Q: What does r2SCAN+rVV10 give for monoclinic Y3Se4 in C2/m, #12?
A: The shear modulus G is 40 GPa and the Young's modulus is 100 GPa.

Q: What does r2SCAN give for monoclinic La2Bi4O9 in C2, #5 (remark: without LO-TO splitting)?
A: The highest-frequency Γ mode without LO–TO splitting is 595 cm^-1.